Computed values

Q: What does GGA-PBE give for K₂MnI₆ (P2₁/c, #14)?
A: The theoretical least direct gap is 0.56 eV.

Q: What does GGA-PBE give for YCo₃Rh₂ (P6/mmm, #191)?
A: The theoretical band gap is 0.00 eV.